Simulation summary

Within PET-MAD-S 1.6 (machine-learned potential), tetragonal AgInSiSe4 in I-4 is found to have a lowest zone-centre optic mode frequency (negative when imaginary) of 41.12 cm-1. cubic FrCsAgScCl6 in F-43m was studied in r2SCAN meta-GGA, where its lowest zone-centre optic mode frequency (negative when imaginary) equals 45.77 cm-1, its direction-averaged optical dielectric constant equals 3.265, its long-wavelength refractive index n_∞ averaged over polarisation directions equals 1.807 and its n_e − n_o equals 0.000.